Simulation summary

rhombohedral CdInAsS (space group R3m) by G0W0@r²SCAN → G₀W₀ valence-band complexity factor 1.6, single-shot GW effective mass of holes in the lightest direction 0.18 m_0, G0W0 hole effective mass along the heaviest direction 2.92 m_0, assured Fermi surface complexity factor for holes from G0W0 1.6, assured valence-band density of states effective mass in the G0W0 approximation 0.35 m_0
orthorhombic SrCaSi (space group Pnma) by G0W0@r²SCAN → G₀W₀ valence-band complexity factor 4.7, single-shot GW effective mass of holes in the lightest direction 0.30 m_0, G0W0 hole effective mass along the heaviest direction 3.39 m_0, assured Fermi surface complexity factor for holes from G0W0 4.7, assured valence-band density of states effective mass in the G0W0 approximation 1.57 m_0
tetragonal Cs<sub>5</sub>Te<sub>3</sub> (space group I4/m) by G0W0@r²SCAN → G₀W₀ valence-band complexity factor 0.7, single-shot GW effective mass of holes in the lightest direction 6.42 m_0, G0W0 hole effective mass along the heaviest direction 11.39 m_0, assured Fermi surface complexity factor for holes from G0W0 0.7, assured valence-band density of states effective mass in the G0W0 approximation 4.28 m_0
orthorhombic Bi<sub>2</sub>GeO<sub>5</sub> (space group Cmc2<sub>1</sub>) by G0W0@r²SCAN → G₀W₀ valence-band complexity factor 1.4, single-shot GW effective mass of holes in the lightest direction 0.93 m_0, G0W0 hole effective mass along the heaviest direction 5.39 m_0, assured Fermi surface complexity factor for holes from G0W0 1.4, assured valence-band density of states effective mass in the G0W0 approximation 2.54 m_0